Relaxed structures from a DFT study of Mg on In's site at the P core of the 30° Shockley partial in InP (F-43m)

They can include metastable forms and reference structures, such as a clean host or a free molecule. Learned potentials proposed many of the starting structures, and made any amorphous part.

The defect in the dipole's cell (In287MgP288, net moment 1 μB), relaxed in r2SCAN:
576
Lattice="22.3452 -20.4671 0.9988 21.172 20.4671 -0.9253 0 0 16.707" pbc="T T T"
P 13.006 9.784 -0.409
In 27.543 7.225 -0.251
P 27.513 9.777 -0.253
In 15.432 10.625 -0.281
In 29.908 10.649 -0.337
P 15.466 13.191 -0.256
P 17.889 6.378 -0.232
P 25.14 6.374 -0.193
In 20.304 7.219 -0.193
P 20.282 9.777 -0.209
In 22.695 10.626 -0.202
P 22.699 13.182 -0.162
In 17.892 14.038 -0.176
In 25.106 14.036 -0.195
In 25.209 3.82 -0.131
P 17.965 16.599 -0.084
P 25.131 16.589 -0.11
In 20.392 17.468 -0.059
In 15.8 0.405 0.037
In 22.935 0.413 0.027
P 13.475 -0.497 0.086
In 27.994 -2.985 0.241
In 13.556 -3.009 0.31
P 30.528 -7.232 0.392
P 32.973 -3.748 0.376
In 11.176 -6.549 0.49
In 32.948 -6.335 0.485
P 11.231 -4.043 0.509
P 8.738 -7.282 0.626
In 6.351 -3.004 0.745
In 35.415 -2.947 0.84
P 6.379 -0.445 0.895
In 4.055 0.469 1.002
P 42.952 -0.439 1.095
In 40.561 0.426 1.154
P 4.407 3.004 1.245
P 35.629 -0.405 1.262
In 6.868 3.824 1.3
P 6.922 6.384 1.42
In 35.943 3.905 1.513
P 35.972 6.449 1.556
In 9.364 7.195 1.607
P 9.965 -0.643 1.68
P 11.885 2.906 1.695
P 33.535 3.139 1.706
In 31.143 7.293 1.705
P 31.132 9.834 1.734
In 11.795 10.661 1.66
In 14.291 3.808 1.821
P 14.24 6.373 1.754
P 28.761 6.391 1.832
In 16.661 7.219 1.844
P 16.651 9.782 1.818
In 26.309 10.627 1.843
P 19.176 2.973 1.945
In 28.813 3.835 1.895
P 21.521 6.374 1.903
In 23.93 7.222 1.896
P 23.902 9.777 1.884
In 19.071 10.627 1.878
P 19.091 13.188 1.916
P 26.304 13.18 1.88
In 21.507 14.042 1.935
P 31.29 -0.453 2.026
P 26.423 2.969 1.962
In 21.585 3.818 1.968
P 21.566 16.601 2.027
In 23.979 17.468 2.003
P 24.176 -0.443 2.113
In 12.262 0.384 2.108
In 19.341 0.423 2.133
In 26.57 0.417 2.081
In 21.941 -16.618 2.245
P 16.948 -0.429 2.18
P 19.53 -17.483 2.29
P 22.007 -14.061 2.332
In 24.426 -13.212 2.338
In 21.994 -6.391 2.339
P 21.929 -3.837 2.262
In 17.098 -2.978 2.302
In 24.339 -2.994 2.272
In 33.533 0.669 2.265
In 17.207 -13.184 2.394
P 24.446 -10.652 2.371
P 17.203 -10.634 2.425
In 19.612 -9.789 2.374
In 26.868 -9.811 2.415
P 19.584 -7.236 2.357
P 26.857 -7.249 2.385
P 14.713 -3.858 2.416
P 29.235 -3.838 2.361
In 31.657 -2.971 2.408
In 14.755 -6.404 2.452
In 29.279 -6.401 2.461
In 9.964 -3.103 2.494
P 31.727 -10.691 2.558
In 12.375 -9.811 2.568
P 12.357 -7.267 2.613
P 34.163 -7.225 2.6
In 7.533 -6.436 2.723
In 36.598 -6.41 2.821
P 7.557 -3.891 2.785
In 7.828 0.415 2.822
P 36.66 -3.845 2.91
In 39.109 -3.015 3.011
P 2.963 -0.439 3.107
P 39.369 -0.462 3.229
In 0.579 0.435 3.16
In 36.994 0.392 3.324
P 8.131 2.924 3.379
P 37.107 2.968 3.563
In 10.597 3.71 3.723
P 10.583 6.301 3.719
In 34.776 7.279 3.663
In 32.36 4.001 3.81
P 32.346 6.522 3.799
In 12.999 7.201 3.825
P 13.005 9.78 3.768
In 29.926 10.66 3.836
P 17.884 6.371 3.946
In 27.551 7.241 3.923
P 27.525 9.794 3.922
In 15.429 10.629 3.897
P 15.456 13.196 3.923
P 15.521 2.965 3.957
P 30.027 2.976 3.973
In 17.944 3.81 4.02
In 25.211 3.824 4.043
P 25.15 6.379 3.982
In 20.301 7.218 3.985
P 20.285 9.778 3.967
In 22.698 10.632 3.975
P 22.715 13.191 4.013
In 17.882 14.036 4.006
In 25.125 14.052 3.981
In 30.105 0.405 4.132
P 22.813 2.969 4.064
P 17.945 16.596 4.107
P 25.19 16.612 4.064
In 20.368 17.461 4.124
P 27.731 -0.454 4.207
P 20.588 -0.437 4.207
In 15.659 0.417 4.229
In 22.978 0.418 4.194
P 23.129 -17.474 4.333
In 25.554 -16.614 4.339
In 20.72 -2.989 4.347
In 18.331 -16.62 4.39
P 25.628 -14.056 4.432
In 20.802 -13.205 4.427
P 23.208 -7.243 4.435
P 18.322 -3.841 4.381
P 25.565 -3.848 4.38
In 27.981 -2.999 4.424
P 13.223 -0.437 4.361
P 18.391 -14.061 4.47
In 28.057 -13.215 4.498
P 28.09 -10.65 4.516
P 20.814 -10.647 4.461
In 16.005 -9.796 4.527
In 23.229 -9.8 4.455
P 15.979 -7.25 4.523
In 18.379 -6.392 4.45
In 25.627 -6.405 4.462
In 13.481 -2.983 4.477
P 13.603 -10.65 4.624
In 30.519 -9.806 4.626
P 30.531 -7.228 4.568
P 32.987 -3.744 4.551
In 11.118 -6.356 4.678
In 32.951 -6.333 4.661
P 11.062 -3.771 4.702
P 8.735 -7.257 4.802
In 6.437 -3 4.913
In 35.45 -2.989 5.005
P 6.728 -0.441 5.013
In 4.29 0.427 5.141
In 33.566 0.662 5.201
P 42.878 -0.445 5.292
P 35.811 -0.469 5.437
In 40.495 0.431 5.364
P 4.445 2.982 5.41
In 6.889 3.812 5.462
P 6.933 6.377 5.582
In 35.963 3.907 5.666
P 35.978 6.45 5.739
In 9.368 7.196 5.778
In 11.795 10.663 5.836
P 11.838 2.885 5.914
P 33.567 3.114 5.859
P 14.228 6.355 5.939
In 31.138 7.303 5.908
P 31.13 9.842 5.918
In 14.272 3.785 6.023
In 28.805 3.841 6.042
P 28.757 6.396 6.007
In 16.654 7.21 6.022
P 16.648 9.774 5.993
In 26.309 10.624 6.019
P 19.189 2.974 6.122
P 26.417 2.97 6.138
In 21.597 3.82 6.144
P 21.525 6.375 6.078
In 23.934 7.222 6.069
P 23.903 9.777 6.06
In 19.07 10.622 6.053
P 19.095 13.183 6.088
P 26.301 13.177 6.062
In 21.511 14.042 6.107
P 31.457 -0.393 6.199
P 21.575 16.601 6.192
In 23.988 17.477 6.162
P 16.973 -0.437 6.277
P 24.159 -0.445 6.308
In 19.363 0.423 6.267
In 26.545 0.418 6.287
In 21.928 -16.614 6.426
P 19.514 -17.479 6.47
P 22.001 -14.057 6.511
In 24.418 -13.2 6.517
P 24.446 -10.642 6.547
P 19.584 -7.237 6.544
In 21.994 -6.393 6.521
P 14.713 -3.858 6.538
P 21.929 -3.839 6.45
P 29.257 -3.818 6.535
In 17.103 -2.988 6.455
In 24.338 -2.996 6.455
In 17.212 -13.184 6.572
P 17.206 -10.635 6.613
In 19.614 -9.79 6.556
In 26.869 -9.801 6.595
P 26.865 -7.238 6.562
In 14.762 -6.408 6.608
In 29.288 -6.385 6.636
In 31.679 -2.929 6.578
In 12.11 0.399 6.553
P 31.728 -10.691 6.731
In 12.377 -9.817 6.706
P 12.362 -7.273 6.706
P 34.162 -7.224 6.777
In 7.531 -6.447 6.911
In 9.933 -3.099 6.929
In 36.595 -6.408 7.009
P 7.531 -3.903 7.006
P 36.646 -3.842 7.114
In 39.089 -2.997 7.199
P 3.003 -0.428 7.197
In 7.685 0.445 7.241
In 0.611 0.436 7.278
P 39.293 -0.44 7.445
In 36.907 0.467 7.572
P 8.093 2.966 7.58
P 9.938 -0.626 7.747
P 37.098 3.015 7.752
In 34.763 7.293 7.84
In 10.571 3.735 7.943
P 10.575 6.32 7.899
P 13.006 9.786 7.944
In 32.359 3.906 7.961
P 32.357 6.457 7.967
In 12.996 7.208 8.006
In 29.909 10.65 8.017
P 15.555 2.973 8.135
P 29.999 3.004 8.141
P 17.894 6.386 8.123
In 27.544 7.226 8.103
P 20.285 9.782 8.145
P 27.515 9.779 8.101
In 15.434 10.626 8.074
P 15.467 13.192 8.097
In 30.185 0.463 8.245
P 22.81 2.967 8.245
In 17.964 3.832 8.195
In 25.211 3.822 8.223
P 25.142 6.376 8.161
In 20.31 7.225 8.161
In 22.698 10.629 8.152
P 22.702 13.185 8.191
In 17.892 14.039 8.178
In 25.109 14.038 8.16
P 25.135 16.592 8.243
P 17.965 16.599 8.269
In 20.392 17.468 8.296
P 20.542 -0.432 8.392
P 27.798 -0.435 8.363
In 15.862 0.437 8.385
In 22.941 0.414 8.38
P 23.139 -17.475 8.498
In 25.565 -16.616 8.498
In 20.702 -2.984 8.524
P 13.525 -0.478 8.479
In 18.336 -16.613 8.575
P 25.632 -14.058 8.597
In 20.805 -13.202 8.608
P 20.82 -10.645 8.64
In 23.234 -9.797 8.636
P 23.217 -7.24 8.613
In 18.364 -6.386 8.629
In 25.634 -6.397 8.639
P 18.298 -3.832 8.56
P 25.578 -3.839 8.556
In 27.995 -2.984 8.594
P 18.395 -14.056 8.651
In 28.063 -13.225 8.666
P 28.091 -10.657 8.689
In 15.988 -9.788 8.705
P 15.957 -7.236 8.703
P 30.527 -7.229 8.743
P 32.973 -3.747 8.729
In 13.557 -3.03 8.653
P 13.576 -10.623 8.804
In 30.517 -9.806 8.799
In 11.182 -6.557 8.847
In 32.948 -6.334 8.838
P 11.231 -4.045 8.864
P 8.741 -7.279 8.98
In 6.356 -3.003 9.102
In 35.415 -2.947 9.194
P 6.402 -0.441 9.243
In 4.068 0.468 9.354
P 42.953 -0.439 9.45
In 40.561 0.426 9.508
P 35.628 -0.404 9.616
P 4.411 3.004 9.597
In 6.869 3.83 9.664
P 6.922 6.39 9.771
In 35.943 3.905 9.867
P 35.973 6.449 9.911
P 9.994 -0.629 9.991
In 9.361 7.21 9.959
In 11.796 10.665 10.014
P 11.891 2.914 10.066
P 33.535 3.139 10.06
P 14.243 6.38 10.112
In 31.143 7.296 10.059
P 31.133 9.837 10.089
In 14.298 3.817 10.194
In 28.814 3.837 10.249
P 28.762 6.392 10.186
In 16.665 7.224 10.202
In 23.933 7.225 10.25
P 16.654 9.786 10.173
P 23.906 9.781 10.238
In 19.073 10.63 10.232
In 26.312 10.632 10.197
P 26.31 13.186 10.233
P 19.183 2.977 10.306
P 26.424 2.97 10.316
In 21.591 3.822 10.323
P 21.525 6.377 10.257
P 19.094 13.191 10.269
In 21.509 14.044 10.289
P 31.289 -0.453 10.38
In 26.57 0.418 10.435
P 21.569 16.603 10.38
In 23.983 17.47 10.358
P 16.957 -0.424 10.534
P 24.177 -0.442 10.469
In 12.282 0.398 10.512
In 19.35 0.426 10.486
P 19.53 -17.483 10.644
In 21.941 -16.618 10.599
P 21.929 -3.836 10.619
In 24.34 -2.993 10.627
In 33.532 0.67 10.619
P 22.007 -14.06 10.687
In 17.207 -13.184 10.749
In 24.426 -13.211 10.694
P 24.447 -10.651 10.725
In 19.613 -9.788 10.729
P 19.585 -7.235 10.713
P 26.858 -7.248 10.74
In 21.995 -6.39 10.694
P 29.235 -3.838 10.715
In 17.1 -2.975 10.652
P 17.204 -10.634 10.781
In 26.869 -9.81 10.77
In 14.754 -6.394 10.804
In 29.279 -6.4 10.814
P 14.71 -3.845 10.769
In 31.657 -2.971 10.762
P 31.725 -10.68 10.907
In 12.376 -9.804 10.925
In 9.976 -3.088 10.853
P 12.357 -7.258 10.975
P 34.164 -7.222 10.952
In 7.539 -6.428 11.078
P 7.568 -3.88 11.139
In 36.599 -6.408 11.175
In 7.844 0.436 11.17
P 36.66 -3.844 11.263
In 39.109 -3.014 11.365
P 2.974 -0.437 11.459
In 0.587 0.435 11.511
P 39.369 -0.462 11.583
In 36.993 0.392 11.678
P 8.15 2.94 11.728
P 37.107 2.968 11.916
In 34.776 7.282 12.017
In 10.62 3.742 12.111
P 10.581 6.327 12.062
P 13.007 9.788 12.121
In 32.36 4.002 12.164
P 32.346 6.523 12.152
In 13 7.21 12.184
In 29.928 10.668 12.19
P 15.523 2.969 12.318
P 30.027 2.977 12.327
P 17.887 6.374 12.301
P 25.152 6.381 12.336
In 20.303 7.221 12.339
In 27.553 7.244 12.277
P 20.287 9.781 12.321
P 27.527 9.797 12.276
In 15.432 10.633 12.252
In 22.7 10.634 12.329
P 15.458 13.2 12.277
In 25.128 14.055 12.336
P 22.814 2.971 12.42
In 17.94 3.813 12.377
In 25.212 3.825 12.398
P 22.718 13.194 12.367
In 17.884 14.038 12.36
P 25.197 16.616 12.417
In 22.975 0.419 12.55
In 30.105 0.405 12.486
P 17.946 16.598 12.46
In 20.37 17.462 12.477
P 27.731 -0.454 12.561
P 20.584 -0.435 12.565
In 15.638 0.413 12.576
P 23.131 -17.474 12.685
In 18.331 -16.62 12.743
In 25.556 -16.614 12.693
P 18.317 -3.837 12.735
P 25.565 -3.847 12.735
In 20.715 -2.986 12.701
P 13.223 -0.398 12.738
P 18.392 -14.061 12.824
P 25.631 -14.056 12.786
In 20.803 -13.205 12.781
P 20.814 -10.646 12.815
In 23.23 -9.8 12.81
P 23.209 -7.242 12.79
In 18.377 -6.387 12.803
In 25.627 -6.404 12.817
In 27.981 -3 12.778
In 13.482 -2.927 12.826
In 28.06 -13.216 12.855
P 28.092 -10.65 12.87
In 16.004 -9.79 12.88
P 15.976 -7.244 12.875
P 30.531 -7.226 12.922
P 32.987 -3.743 12.905
P 13.603 -10.648 12.978
In 30.519 -9.803 12.981
In 11.117 -6.325 13.038
In 32.952 -6.332 13.014
P 11.064 -3.74 13.07
P 8.74 -7.249 13.157
In 6.445 -2.993 13.27
In 35.45 -2.988 13.359
P 6.745 -0.436 13.363
In 4.304 0.427 13.495
P 42.88 -0.445 13.642
In 33.566 0.663 13.555
In 40.497 0.431 13.716
P 35.81 -0.468 13.79
P 4.447 2.983 13.762
In 6.895 3.803 13.819
P 6.937 6.372 13.935
In 35.963 3.908 14.019
P 35.978 6.45 14.092
In 9.371 7.199 14.133
P 11.818 2.851 14.227
P 33.567 3.115 14.213
In 11.796 10.665 14.191
P 14.229 6.351 14.29
In 31.137 7.305 14.261
P 16.649 9.774 14.346
P 31.13 9.844 14.271
In 14.216 3.774 14.365
In 28.805 3.841 14.396
P 21.525 6.375 14.432
P 28.757 6.396 14.36
In 16.649 7.208 14.375
In 23.933 7.222 14.423
P 23.903 9.777 14.414
In 19.069 10.622 14.407
In 26.309 10.626 14.373
P 19.096 13.183 14.442
P 26.303 13.178 14.416
P 19.185 2.973 14.477
P 26.417 2.97 14.492
In 21.592 3.819 14.498
In 21.511 14.042 14.46
P 21.577 16.602 14.545
In 23.99 17.478 14.514
P 16.959 -0.432 14.634
P 31.457 -0.394 14.553
In 19.346 0.421 14.623
In 26.543 0.418 14.641
P 24.157 -0.445 14.663
P 19.516 -17.479 14.823
In 21.929 -16.614 14.779
P 21.925 -3.838 14.804
In 17.088 -2.98 14.808
In 24.335 -2.996 14.808
P 22.003 -14.057 14.864
In 17.212 -13.182 14.925
In 24.42 -13.201 14.871
P 24.447 -10.642 14.901
In 19.613 -9.787 14.909
In 26.871 -9.802 14.95
P 19.581 -7.234 14.897
P 26.866 -7.239 14.916
In 21.992 -6.392 14.875
P 14.7 -3.848 14.888
P 29.257 -3.819 14.889
In 31.679 -2.929 14.932
Mg 12.073 0.402 14.897
P 17.205 -10.632 14.964
In 14.757 -6.392 14.959
In 29.289 -6.386 14.991
P 31.728 -10.687 15.086
In 12.375 -9.81 15.058
P 12.36 -7.267 15.058
P 34.162 -7.222 15.131
In 7.532 -6.439 15.265
In 9.928 -3.038 15.307
In 36.596 -6.406 15.363
P 7.538 -3.898 15.361
P 36.647 -3.841 15.468
P 3.005 -0.427 15.546
In 39.09 -2.996 15.552
In 0.612 0.436 15.628
In 7.702 0.415 15.615
P 39.294 -0.439 15.797
In 36.908 0.467 15.925
P 8.088 2.952 15.934
P 37.098 3.015 16.106
P 9.96 -0.587 16.15
In 10.578 3.722 16.24
In 34.763 7.293 16.192
In 32.359 3.906 16.315
P 10.573 6.314 16.253
P 32.356 6.456 16.319
In 12.992 7.204 16.352
P 15.535 2.955 16.473
P 29.999 3.004 16.494
In 17.94 3.82 16.542
In 30.185 0.462 16.599
P 22.808 2.966 16.599
P 20.535 -0.432 16.746
P 27.798 -0.436 16.716
P 23.14 -17.475 16.851
In 18.336 -16.613 16.928
In 25.567 -16.617 16.85
P 18.291 -3.83 16.911
P 25.578 -3.839 16.909
In 20.695 -2.983 16.878
P 18.395 -14.056 17.003
P 25.634 -14.059 16.95
In 20.805 -13.202 16.961
In 28.068 -13.23 17.017
P 28.093 -10.661 17.043
P 20.82 -10.645 16.992
In 23.234 -9.797 16.988
P 23.216 -7.24 16.966
In 18.361 -6.383 16.982
In 25.634 -6.397 16.992
In 15.987 -9.786 17.056
P 15.954 -7.234 17.052
P 13.575 -10.623 17.154
In 30.519 -9.81 17.156
